Simulation summary

With LAK on r²SCAN geometries, we obtain for an O atom (bonded to 3 In and 1 Ga; 3.76 Å from the defect) at an O vacancy (charge 0; the missing O was bonded to 4 In; nearest metals In at 1.6 Å, In at 2.2 Å, In at 2.2 Å, In at 2.6 Å and In at 3.6 Å) in amorphous In-Ga oxide (In:Ga = 2:1) (remark: such values missed their lab check; a learned potential made the glass; the sign means little, as η is near 1) a ¹⁷O quadrupole coupling constant (C_Q) of -1.34 MHz. Calculations on a Zn atom (neighbours O at 1.95, 1.98, 2.00 and 2.07 Å; nearest metal Zn at 2.68 Å; 2.52 Å from the defect) at interstitial H (charge +1; as a hydroxyl; nearest metals Zn at 2.5 Å, Zn at 2.6 Å, Zn at 2.6 Å, In at 2.6 Å and In at 2.8 Å) in amorphous In-Zn oxide (In:Zn = 1:1) with LAK on r²SCAN geometries (remark: such values missed their lab check; a learned potential made the glass) yield a C_Q(⁶⁷Zn) of 25.8 MHz and an electric field gradient asymmetry parameter of 0.79. With ωB97M-V//r²SCAN+rVV10, we obtain for InMe3 adsorbed on GaN(10-10), with one NH2 on each top Ga and one H on each top N (coverage 1.01 per nm², intact) (remark: not checked against measurements) an adsorption energy (negative if bound) of -1.14 eV. Calculations on the arsenic vacancy (V_As) close to the interface of gallium-terminated GaAs(001) with HfO2 (GaAs side of interface 1 (upper cation-terminated (001) face, against HfO2), 4.7 Å deep, coordinated by 4 Ga) with HSE06 (remark: one site in one model; the defect moves or rebonds away from this site) yield a net spin magnetic moment in charge state -2 of 1 μB, a nearest Ga–Ga spacing across the vacancy for q = -2 of 2.51 angstrom and a Hirshfeld spin moment of the Ga atom carrying the most spin, charge state -2 of 0.21 μB. With r²SCAN+rVV10, we obtain for Pca2_1 HfO2:(Y,Ce) with 6.25% Y and 3.12% Ce on the cation sublattice and 1.56% charge-compensating V_O on the O sublattice (unstressed, one Hf29Y2CeO63 special quasi-random structure, single-domain, long axis labelled 1, positive 3 along the polarization relative to the fluorite parent phase) (remark: not checked against measurements) a d33 of -2.1 pm/V, a d31 of -1.8 pm/V, a d32 of -2.2 pm/V, a d15 of -1.8 pm/V, a d24 of 6.8 pm/V and a d33,f with in-plane substrate clamping, along c of -3.45 pm/V. With LAK on r²SCAN geometries, we obtain for an O atom (neighbours Ga at 1.83 Å (which has 4 O), Ga at 1.84 Å (4 O), Zn at 1.94 Å (4 O); 2.25 Å from the defect) at an O vacancy (charge 0; the missing O was bonded to 2 Ga and 1 Zn; nearest metals Ga at 1.4 Å, Ga at 1.7 Å, Zn at 2.3 Å, Ga at 3.1 Å and Ga at 3.1 Å) in a-GaZnO (Ga:Zn = 2:1) (remark: such values missed their lab check; a learned potential made the glass) a ¹⁷O quadrupole coupling constant (C_Q) of 5.24 MHz and an electric field gradient asymmetry parameter of 0.49. Calculations on a W substitutional on Cd in CdTe (cadmium telluride) with HSE06 yield a nearest-neighbour distance dNN of W (neighbour: Te), charge +2 of 2.63 angstrom, a Δr(W) from the lattice site, q = +2 of 0.05 angstrom, a nearest-neighbour distance dNN of W (neighbour: Te), charge +1 of 2.69 angstrom and a Δr(W) from the lattice site, q = +1 of 0.09 angstrom. Calculations on cyclo[C(CH2)CHCHCHCH] on the Si-terminated (021) surface of ZrSi2 (c < a < b setting) with detailed balance with unit sticking on rev-vdW-DF2 (remark: this method missed its lab check on binding energies) yield a log10 of the desorption rate constant in s⁻¹ at 200 °C of -6.4, a log10 of the desorption rate constant in s⁻¹ at 300 °C of -2.2 and a log10 of the desorption rate constant in s⁻¹ at 400 °C of 0.8. With RPBE//rev-vdW-DF2, we obtain for SiH4 on Si-terminated tetragonal MoSi2(112) with 6.5 preadsorbed I atoms per nm² (surface cell area 1.24 nm²) (remark: the same calculation in rev-vdW-DF2 missed its lab check on clean surfaces; the surface itself rearranges; the layer has a lower arrangement that the search missed) an adsorption energy E_ads (negative = bound) of 0.34 eV and a change in adsorption energy relative to the clean surface (positive = weaker binding) of 0.24 eV. Calculations on the reaction Si-O + HF → Si-F + H-O of one molecule with one Si-O bond in a-Na2Si2O5 (for one 1.57 Å Si–O bond chosen for a low-energy transition state, attacked Si bonded to 4 O, leaving O bonded to 1 Si and 3 Na at 94°, 99° and 127° to that bond) with transition-state theory on r²SCAN+rVV10 (remark: not checked against measurements; a learned potential made the glass; other bonds change too; may be several orders of magnitude too high; the search is unsure in glasses with a metal; includes the molecule's move from another atom, where it may react more easily; rough, as the saddle's unstable mode wasn't resolved; the attacked bond doesn't fully break; a higher saddle may lie on the way; no tunnelling or back reaction) yield a lg k at 25 °C (rate constant k in s⁻¹, reactant molecule already beside the bond) of 11.1. Calculations on diffusion of the pair of substitutional Nb and a vacancy on Al sites along the Σ5 (310)[001] symmetric tilt grain boundary in CsCl-type IrAl with PBEsol (remark: not checked against measurements) yield a defect segregation energy with respect to bulk IrAl (negative = bound) of -1.47 eV. Calculations on a Si monovacancy near the interface between Al2O3 and Si(001) (4.6 Å into the Si from interface 1, upper (001) face of Si against Al2O3, site bonded to 4 Si, EF at the Si VBM, vs. Si) with r2SCAN (remark: one site in one model; the defect moves or rebonds away from this site; a nearby site is lower; a lower state of another sort isn't counted; not checked against measurements) yield a defect formation energy in charge state -2 of 4.34 eV. Calculations on free-standing monolayer 1H-MoSe2 with a vacancy of one Mo and three of its Se neighbours (cut from the upper face) (in a periodic sheet of 77 atoms) with HSE06-D3(BJ) on r²SCAN+rVV10 geometries (remark: the defect has reconstructed, with an atom moved to another site) yield a computed gap between the filled and empty levels at Γ of 1.30 eV. With PBEsol, we obtain for the band of the bend of CH bonded to two C and Ru (mixed with the Si-O stretch of OH bonded to Ru and Si; the 5th highest in wavenumber of 5 such; 7 modes per cell) at the reacting site before the step O-Ru(C5H5)* + H2O → O-Ru(OH)* + CpH (earlier: RuCp2 binds at O-H and loses Cp as CpH) on α-cristobalite SiO2(101) with 4.9 single silanols per nm² (1.6 nm² cell) (remark: not checked against measurements; rough, from few k-points) an IIR per cell (in-plane, x + y) of 300 km/mol. Calculations on inward diffusion of F at the Ni/Si-terminated NiSi(111) surface (axes b < a < c, the most weakly bound atom of an adsorbed layer of 10.4 F atoms/nm² (8 per cell), with the others left on the surface, from its most stable site up to 2.15 Å deep to that 2.15 to 4.3 Å deep) with rev-vdW-DF2 (remark: not checked against measurements; metastable, as a structure with another adatom moved lies lower; the saddle leads to a state with a displaced host atom; not the effective barrier, as the route passes a lower minimum that would trap the atom) yield an ETS − EIS without zero-point energy of 0.23 eV. With LAK on r²SCAN geometries, we obtain for an H on metal at an O vacancy holding one H (charge -1; with two electrons trapped on metals) in a-InZnO (In:Zn = 1:2) (remark: such values missed their lab check, which had only other elements; a learned potential made the glass; most sites may ionize in a larger cell; some sites include a lasting rearrangement of the glass; most sites are probably less stable than at charge +1) a mean ²H abs(C_Q), 10 sites bonded to 2 Zn of 0.059 MHz. Calculations on a Ti substitutional on Sb in BiSbTe3 (P2/m, monoclinic) (ordered alloy) with r²SCAN+rVV10 yield an unpaired electron number in the q = +1 state of 0.0, an unpaired electron number in the q = 0 state of 1 and a μ_Ti in the PAW sphere at defect charge state q = 0 of 0.94 μB. With PBEsol, we obtain for polar orthorhombic (Pca21) Hf0.5Zr0.5O2 with Pr on 6.25% of the cation sites and compensating vacancies on 1.56% of the O sites (stress-free, one quasi-random Hf15Zr15Pr2O63 cell, single domain, axis 1 the long one and 3 along the polarization as counted from fluorite) (remark: not checked against measurements) an elastic stiffness constant C44 of 81 GPa, an elastic stiffness constant C55 of 76 GPa and an elastic stiffness constant C66 of 109 GPa. Calculations on a Pt substitutional on Al in Mo3Al (Pm-3n, cubic) with RPBE on r²SCAN geometries (remark: not checked against measurements) yield a solution energy of Pt relative to bulk Pt and bulk Al of 0.61 eV. With r2SCAN, we obtain for a Zn atom (bonded to 4 O; 2.83 Å from the defect) at interstitial H (charge -1; as H on metal; nearest metals Zn at 1.7 Å, Ga at 1.8 Å, Ga at 2.7 Å, Zn at 2.8 Å and Zn at 3.0 Å) in a-GaZnO (Ga:Zn = 1:2) (remark: not checked against measurements; a learned potential made the glass; usually not the lowest form at this charge; includes a lasting rearrangement of the glass; without the cell's charged background, about 0.2 eV higher per unit of positive charge; with the core hole its sign may differ) an initial-state Zn 1s binding energy relative to the average for zinc in the defect-free film of -0.21 eV and an initial-state ΔBE(Zn 1s) vs. the same atom without the defect of 0.07 eV. Calculations on Se on Si's site next to interstitial Cl in diamond cubic Si (Fd-3m) (charge 0, spin 1/2, about Cs symmetry, nucleus: Cl with 1 Si at 2.06 Å, part of the defect, 3.03 Å from the atom with the most spin) with DD-PBE0 on HSE06 geometries (remark: probably depends on the cell's size; sensitive to the k-mesh; rough, as it's sensitive to the k-mesh; the isotropic part lacks core polarization) yield a ³⁵Cl isotropic hyperfine coupling constant of 9.53 MHz and an A_aniso(³⁵Cl) (A∥ = A_iso + 2A_aniso) of 1.14 MHz. With RPBE//r²SCAN+rVV10, we obtain for the reaction W* + 5 CO(g) → W(CO)5(g) at the added W atom (originally bonded to 4 W) on W(110) with an adatom (1.77 nm² surface cell) (remark: not checked against measurements) a ΔE_rxn per atom removed (overall reaction) of -3.57 eV. Calculations on (1,3-cyclohexadiene)(methylcyclopentadienyl)iridium adsorbed on Ir(111), with a quarter layer of O in fcc hollows (2×2) (associative (non-dissociative) adsorption at 0.98 nm⁻²) with r²SCAN+rVV10 (remark: partly dissociated, with a bond stretched by over 18%; a bond of the surface opens) yield an E_def,surf of 2.39 eV, an adsorbate contribution to the deformation energy of 5.85 eV, an interaction energy of the strained adsorbate and surface in the distortion/interaction analysis of -10.39 eV and an Ec^nl contribution to E_ads of -1.29 eV. With PBEsol, we obtain for Ti substituting for Al at the coincidence interface of Al3Sc(111) with Ti-terminated TiN(111) (one solute atom per 0.87 nm², matched at 1:4 surface cells, rotated by 0°, TiN strained by -3.4% and -3.4%) (remark: not checked against measurements; an idealized interface, with no sites tried inside the TiN) an energy of the solute at its most stable segregation site minus that on a substitutional site in bulk Al3Sc of 0.00 eV.